DFT results

We ran PBEsol on AlBNP (space group P3m1) and found that its elastic stiffness constant C13 is 59.50 GPa, its elastic stiffness constant C33 is 393.4 GPa, its elastic stiffness constant C44 is 78.55 GPa, its ν (Hill average) is 0.225, its vL (polycrystal) is 10.39 km s⁻¹ and its aggregate shear-wave velocity VS is 6.189 km s⁻¹. We ran GW (G0W0@PBE) on Al2PSb (space group P-4m2) (+2% uniaxial strain along [100], other dimensions held) and found that its calculated minimum vertical band gap is 1.124 eV. We ran PBEsol on scheelite-type NaO4Re (remark: doubtful) and found that its average nearest-neighbor distance ⟨dNN⟩ is 1.868 Å, its c-axis length is 11.55 Å and its mean distance d_avg of the 4 nearest atoms from the Re site is 1.742 Å. As measured, it has a = 5.36, c = 11.72 Å (scheelite type). We ran GW (G0W0@PBE) on NbFeSb half-Heusler and found that its calculated minimum vertical band gap is 0.851 eV.